Calculated properties

[TM] ZrHf₃S₅Se₃ [P3m1] (remark: doubtful: the gap is so narrow that the bands may be inverted): mean electron effective mass = 0.48 electron masses
[DFT-r2SCAN] rhombohedral AlBiO₃: mean electron effective mass = 0.38 electron masses
[DFT-r2SCAN] Zn₃Cd₂MgTe₆ [Cm], under biaxial strain of -0.75% in the (010) plane: mean electron effective mass = 0.12 electron masses
[WC] Ag₂KPCl₆ [R3]: mean electron effective mass = 1.41 electron masses
[TASK] InS [Pnnm]: mean electron effective mass = 0.54 electron masses [measured: electron mass = 0.4 m_e (orthorhombic)]
[vdW-DF] hexagonal NiSrO₃, at p = 6 GPa: mean electron effective mass = 1.33 electron masses
[AK13] Bi2Sb4SeTe8 [P3m1]: mean electron effective mass = 0.95 electron masses
[rev-vdW-DF2] AuC₆F₅ [Cmcm]: mean electron effective mass = 0.94 electron masses
[r2SCAN+D3(BJ)] C₁₄H₂₄Ge₂ [C2/m] (remark: doubtful): mean electron effective mass = 2.28 electron masses
[SCAN] Sn₃SrBa₂O₉ [P4/mmm]: mean electron effective mass = 0.20 electron masses
[DFT-PBEsol] Ag₃PSe₄ [Pmn2₁], under biaxial strain of +1.6% in the (100) plane: mean electron effective mass = 0.13 electron masses
[DFT-r2SCAN] AuCoS2 [P63/mmc]: mean electron effective mass = 0.53 electron masses
[DFT-r2SCAN] LaNa₂SbSe₄ [P2/m] (remark: doubtful): mean electron effective mass = 0.32 electron masses
[r2SCAN+rVV10] C₆H₁₂N₂S₄Sn [C2/c]: mean electron effective mass = 2.03 electron masses
[DFT-PBEsol] LuLaO₃ [R-3c]: mean electron effective mass = 0.60 electron masses
[HLE17] GaBi₂S₄I [C2/m], cell parameters taken from Bi₂InS₄I: mean electron effective mass = 0.52 electron masses